Calculated properties

Compound & Case & Method & Remark & Result \\
\hline
amorphous In-Ga-Zn oxide (In:Ga:Zn = 1:2:1) & O atom (of those within 4 Å) whose 1s level changes most at an O vacancy (charge +2) & LAK with a full core hole on r2SCAN geometries & such values missed their lab check; a learned potential made the glass; some sites include a lasting rearrangement of the glass & change in centroid energy of an atom's O K-edge absorption on introducing the defect, average of 16 sites -0.08 eV; lowest value over 16 sites of the oxygen K-edge X-ray absorption centroid shift, referenced to the same atom without the defect -0.61 eV; O K-edge absorption centroid shift relative to the same atom without the defect, maximum over 16 sites 0.82 eV; O K-edge XAS centroid shift std. dev. (1σ, 16 sites) 0.34 eV \\
low-density amorphous structure of InGaZnO$_4$ at 5.24 grams per cubic centimetre & O atom (of those within 4 Å) whose 1s level changes most at an O vacancy (charge 0) & r2SCAN with half a core hole & such values missed their lab check; a learned potential made the glass; some sites include a lasting rearrangement of the glass & change in centroid energy of an atom's O K-edge absorption on introducing the defect, average of 17 sites -0.03 eV; lowest value over 17 sites of the oxygen K-edge X-ray absorption centroid shift, referenced to the same atom without the defect -0.40 eV; O K-edge absorption centroid shift relative to the same atom without the defect, maximum over 17 sites 0.61 eV; O K-edge XAS centroid shift std. dev. (1σ, 17 sites) 0.30 eV; defect-induced shift of the O K-edge XANES centroid for the same atom (mean of the 4 sites with 1 In + 2 Ga coordination) 0.23 eV; shift of the centroid of the O K-edge absorption (relative to the same atom without the defect, mean over the 3 sites where it's bonded to 1 In, 1 Ga and 1 Zn) -0.10 eV \\
amorphous 2:1:1 indium-gallium-zinc oxide & O atom (of those within 4 Å) whose 1s level changes most at an O vacancy (charge +2) & r2SCAN with half a core hole & such values missed their lab check; a learned potential made the glass; some sites aren't minima in HSE06; some sites include a lasting rearrangement of the glass & change in centroid energy of an atom's O K-edge absorption on introducing the defect, average of 16 sites -0.08 eV; lowest value over 16 sites of the oxygen K-edge X-ray absorption centroid shift, referenced to the same atom without the defect -0.55 eV; O K-edge absorption centroid shift relative to the same atom without the defect, maximum over 16 sites 0.62 eV; O K-edge XAS centroid shift std. dev. (1σ, 16 sites) 0.30 eV \\